Zr3Te2 [I4/mmm] by r²SCAN+D4 → volume 26 Å³ per atom
rubidium tetraperoxomolybdate(VI) [P2_1/c, No. 14] by r²SCANh → formation energy -1.1 eV per atom
pyrochlore Y2Mn2O7, (111) facet by r²SCAN+U (remark: may be polar) → surface energy 1.5 J/m²
Cu2BeSiTe4 [I-4], (110) surface by r²SCAN+rVV10 (remark: may be polar) → surface energy 0.6 J/m²
ThAl3 [P63/mmc] by r²SCAN → bulk modulus 89 GPa
gamma-TiCu [P4/nmm] by PBEsol → density 6.69 g/cm³, energy above competing phases -13 meV/atom, states at Fermi level 0.61 per eV per atom [experimental value: TiCu (amorphous): density = 6.25 g/cm³]
AgCuCdSiTe4 [I-4, No. 82] by Boltzmann equation in r²SCAN+rVV10 → share of the lattice thermal conductivity that is tunnelling between modes at 300 K by the Boltzmann equation in r2SCAN 4.31 %, ratio of the best direction's lattice thermal conductivity to the worst's at 300 K by the Boltzmann equation in r2SCAN 1.19, lattice thermal conductivity in its worst direction at 300 K by the Boltzmann equation in r2SCAN 1.73 W/(m K), mean width of the phonons, as a share of their frequency, at 300 K by the Boltzmann equation in r2SCAN 3.06 %, mean lattice thermal conductivity at 300 K by the Boltzmann equation in r2SCAN 1.95 W/(m K)
Sc3AgS [Pnma, No. 62] by isotropic Eliashberg theory in r²SCAN → superconducting temperature by isotropic Eliashberg theory 0.0 K
PbZrO4 [P2/c, No. 13], temperature: 300, mass of: Pb, mass: 91.2 by Boltzmann equation in r²SCAN, with Pb's mass set to 91.2 → mean lattice thermal conductivity at 300 K by the Boltzmann equation in r2SCAN, with one element's mass changed 10.04 W/(m K), lattice thermal conductivity in its best direction at 300 K by the Boltzmann equation in r2SCAN, with one element's mass changed 11.15 W/(m K), lattice thermal conductivity in its worst direction at 300 K by the Boltzmann equation in r2SCAN, with one element's mass changed 8.25 W/(m K), ratio of the best direction's lattice thermal conductivity to the worst's at 300 K by the Boltzmann equation in r2SCAN, with one element's mass changed 1.35, mean lattice thermal conductivity with one isotope of each element at 300 K by the Boltzmann equation in r2SCAN, with one element's mass changed 10.10 W/(m K), mean width of the phonons, as a share of their frequency, at 300 K by the Boltzmann equation in r2SCAN, with one element's mass changed 1.70 %
Zr5Al3C [P6_3/mcm, No. 193], (20-21) facet by r²SCAN → surface energy 2.0 J/m²
K2Mg3SiP4 [Ibam, No. 72] by HSE06 → calculated least direct gap 2.34 eV
TaMo5 [C2/m, No. 12] by r²SCAN+rVV10 → density 11.53 g/cm³, energy above competing phases 4 meV/atom, cohesive energy 6.49 eV/atom, states at Fermi level 0.47 per eV per atom
Ca2YSe3 [P-3m1, No. 164], (10-12) facet by r²SCAN → surface energy 0.5 J/m²
Ag2GaAlO4 [P-3m1] by PBEsol, with the gap widened to HSE06's → electronic permittivity with the gap widened to HSE06's 5.2, static permittivity with the gap widened to HSE06's 10.1
Th4GeAs3 [Pm-3m] by r²SCAN+rVV10 → formation energy -1.5 eV per atom
ScAl2Ge2 [P-3m1, No. 164], wavelength: 633, thickness: 10 by r²SCAN, for the best-conducting or the mean polarisation (remark: above a zero of ε1 at 1.27 eV that is too damped to count) → energy of the lowest plasmon for the best-conducting or the mean polarisation 15.84 eV